Computed values

In the lab, Ni3Ga (Pm-3m) shows a saturation moment per atom of 0.122 μB (doped with 1 at.% Fe; printed per Fe atom, magnetization). With DFT-r2SCAN, we obtain for Ni3Ga in Pm-3m a magnetization M of 0.24 μ_B/atom.
With DFT-r2SCAN, we obtain for tetragonal Ni₉SiTe₂ in P4̄m2, tetragonal (remark: the magnetic order is undecided) a magnetization M of 0.30 μ_B/atom.
Calculations on tetragonal Cs₂GeMgS₄ in P4₂/nnm, tetragonal with HSE06+D3 yield a magnetization M of 0.00 μ_B/atom.
Calculations on K2Sc9Te10 in P-3m1 with r2SCAN+rVV10 yield a magnetization M of 0.00 μ_B/atom.
With DFT-HSE06, we obtain for alpha-Mg2V2O7 in P21/c a magnetization M of 0.00 μ_B/atom.
Calculations on orthorhombic KNb₈O₁₄ in Pbam, orthorhombic with DFT-r2SCAN (remark: the magnetic order is undecided) yield a magnetization M of 0.04 μ_B/atom.
Calculations on monoclinic H₈N₄Th₅ in C2/m, monoclinic with DFT-r2SCAN yield a magnetization M of 0.00 μ_B/atom.
Calculations on LiAsO3 in C2/m with DFT-PBEsol yield a magnetization M of 0.00 μ_B/atom.
With r2SCAN+rVV10, we obtain for Ga4GeSb2Se in I-42m a magnetization M of 0.00 μ_B/atom.
Calculations on CaScInTeSe6 in C2 with r2SCAN+rVV10 yield a magnetization M of 0.00 μ_B/atom.
With DFT-r2SCAN, we obtain for Hf6Zr4SnO21 in P-1 a magnetization M of 0.00 μ_B/atom.
With DFT-r2SCAN, we obtain for monoclinic IrRh₅Se₈ in P2/m, monoclinic a magnetization M of 0.00 μ_B/atom.